Calculated properties

HfIrCoAl [F-43m, no. 216] was studied in PBEsol, where its compression modulus equals 206 GPa. Within LDA, Mn4Co8ZnIn3 [Pm-3m, no. 221] is found to have a compression modulus of 212 GPa. YbPt3 [Pm-3m, no. 221] was studied in PBEsol, where its compression modulus equals 193 GPa. Within PET-OMAD-S (machine-learned potential), LaPtAlSi2 [I4mm, no. 107] is found to have a compression modulus of 107 GPa. Within PET-OMAD-S (machine-learned potential), Ta4Mo2Zn3Ga [Amm2, no. 38] is found to have a compression modulus of 199 GPa. Experiment gives MgGa2O4 (Fd-3m) a bulk modulus of 192 GPa (spinel, derived from measured elastic constants). spinel MgGa2O4 was studied in PBEsol, where its compression modulus equals 176 GPa. Mn5Ga6 [Immm] was studied in PBEsol, where its compression modulus equals 128 GPa. Within PBEsol, Y2RhGa3 [P63/mmc, no. 194] is found to have a compression modulus of 105 GPa. Ti5TaCo4 [P4/mmm] was studied in EAM (force field), where its compression modulus equals 127 GPa. YPd5Sn [P4/mmm, no. 123] was studied in PET-OMAD-S (machine-learned potential), where its compression modulus equals 135 GPa. Ra4TeSH4 [Cmmm, no. 65] was studied in HSE06, where its compression modulus equals 31 GPa. Bi2SeSCl2 [Pmc21, no. 26] was studied in PET-OMat-S+D3(BJ) (machine-learned potential), where its compression modulus equals 23 GPa. Within PET-OMat-S (machine-learned potential), TiCoAl2 [R-3m] (remark: doubtful: the cell is unstable against strain in DFT) is found to have a compression modulus of 113 GPa. Within MACE-MPA-0+D3(BJ) (machine-learned potential), ZrICl [C2/m, no. 12] is found to have a compression modulus of 31 GPa. Within PBEsol, Bi3Sb2S [C2/m, no. 12] is found to have a compression modulus of 61 GPa. Within PET-OMat-S (machine-learned potential), ScZrSnC [P63mc, no. 186] is found to have a compression modulus of 104 GPa.